{"compound": "4H-silicon carbide", "space_group": "P6₃mc", "system": "tungsten interstitial", "method": "DD-RSH-CAM", "transition level (4+/3+) above E_v [eV]": 0.28, "transition level (4+/3+) below E_c [eV]": 3.08, "triple donor level (3+/2+) above E_v [eV]": 0.72, "triple donor level (3+/2+) below E_c [eV]": 2.64, "double donor level (2+/+) above E_v [eV]": 1.31, "double donor level (2+/+) below E_c [eV]": 2.05}
{"compound": "Cd₄Te₃Se", "space_group": "Pmm2", "system": "tellurium-site vacancy, 1c site (0.5, 0, 0.26)", "method": "DD-RSH-CAM", "remark": "further charges may be stable", "transition level (2+/0) above E_v [eV]": 1.13, "transition level (2+/0) below E_c [eV]": 0.65}
{"compound": "Ca₂Ge₇O₁₆", "space_group": "P4̄b2", "system": "substitutional aluminum on the germanium site, on the 4g position, fractional coordinates 0.37, 0.87, 0", "method": "hybrid DFT (HSE06)", "acceptor level (0/−) above E_v [eV]": 1.07, "acceptor level (0/−) below E_c [eV]": 4.03}
{"compound": "SrAl2GeO6", "space_group": "C2/c", "system": "Li on Sr's site", "method": "r2SCAN with HSE06 band edges", "remark": "further charges may be stable", "acceptor level (0/−) above E_v [eV]": 1.49, "acceptor level (0/−) below E_c [eV]": 4.12}
{"compound": "cubic K3Sb", "space_group": "Fm-3m", "system": "Sm on K's site", "method": "hybrid DFT (HSE06)", "remark": "further charges may be stable; 4f levels left out", "double donor level (2+/+) above E_v [eV]": 1.42, "double donor level (2+/+) below E_c [eV]": 0.05, "donor level (+/0) above E_v [eV]": 1.46, "donor level (+/0) below E_c [eV]": 0.01}
{"compound": "Bi5O7(NO3)", "space_group": "P21/c", "system": "Zr on Bi's site, site 4e at 0.35 0.69 0.91", "method": "hybrid DFT (HSE06)", "remark": "further charges may be stable", "donor level (+/0) above E_v [eV]": 3.31, "donor level (+/0) below E_c [eV]": 0.60}
{"compound": "lithium hexafluorotantalate", "space_group": "R3̄", "system": "fluorine-site vacancy", "method": "DD-RSH-CAM", "donor level (+/0) above E_v [eV]": 9.43, "donor level (+/0) below E_c [eV]": 3.59, "acceptor level (0/−) above E_v [eV]": 12.64, "acceptor level (0/−) below E_c [eV]": 0.39}
{"compound": "Ga₂Al₂As₂O₉", "space_group": "Pbam", "system": "oxygen-site vacancy, 2c site (0, 0.5, 0)", "method": "DD-RSH-CAM", "transition level (2+/0) above E_v [eV]": 3.37, "transition level (2+/0) below E_c [eV]": 2.95, "acceptor level (0/−) above E_v [eV]": 5.49, "acceptor level (0/−) below E_c [eV]": 0.84, "double acceptor level (−/2−) above E_v [eV]": 5.66, "double acceptor level (−/2−) below E_c [eV]": 0.66}